When ScTiSbO6 (No. 163) is calculated with r2SCAN+rVV10, the E_f is -2.82 eV atom⁻¹.
When NdRu2O5 (No. 13) is calculated with r2SCAN meta-GGA, the E_f is -1.55 eV atom⁻¹.